First-principles data

| Formula | Symmetry | Method | Result |
|---|---|---|---|
| AgCdGaTe3 | Cm | r2SCAN+rVV10 | largest eigenvalue of κ_lat (r2SCAN, phonon BTE, T = 300 K) 1.88 W m-1 K-1 |
| BaPd3Sb | Imma, orthorhombic | r²SCAN | formation energy -0.70 eV atom⁻¹ |
| MgGa2SnAs4 | I-42m | G0W0@r2SCAN, with spin-orbit coupling where it matters, averaged at 300 K, over all directions | ⟨m_h*⟩ (G₀W₀) 0.47 mₑ |
| AgMg2InS4 | Cm | r2SCAN with the gap of HSE06, with independent particles | highest principal refractive index n_max (1310 nm) 2.23 |